First-principles data

At the r2SCAN level, La₂Zr₂BiSb in Fmm2 shows an electronic DOS in a window of about ±0.4 eV centered on the Fermi energy of 1.129 states/eV per atom, a G_H of 32.24 GPa, a modulus of elasticity (Hill average) of 83.98 GPa, a ν_H of 0.302, a polycrystalline longitudinal elastic wave velocity v_l of 3.875 km s⁻¹ and a transverse acoustic velocity v_T in polycrystalline form of 2.063 km s⁻¹.
According to LDA, Cr replacing W in hexagonal tungsten carbide (substitution level 1/18) (remark: doubtful: it includes the strain energy of another functional's geometry) has a substitution energy E_sub of 0.81 eV.
At the PBEsol level, neutral antisite Mn on the Sn sublattice (6-fold site) in Mn₃CuSn₂S₈ in R3m (supercell size: 28 atoms, reference: pure elements) shows a defect formation enthalpy ΔH_f of -0.47 eV.
According to PBEsol, CsSrBr₃ (cesium strontium bromide) in R3c has a cell volume per atom of 40.1 Å³ per atom.